formula & space group & functional & result \\
\hline
hexagonal La$_{2}$AgHg$_{3}$ & P6/mmm, hexagonal & r²SCAN & incompressibility 59 GPa \\
orthorhombic Ba(OH)$_{2}$·H$_{2}$O & Pmc2$_{1}$, orthorhombic & r2SCAN+rVV10 & net magnetization 0.00 μ_B/atom \\
tetragonal Cs$_{2}$V$_{5}$O$_{13}$ & I4mm, tetragonal & r²SCAN & net magnetization 0.00 μ_B/atom \\
Be2AlB2 & R-3m & r²SCAN & incompressibility 145 GPa \\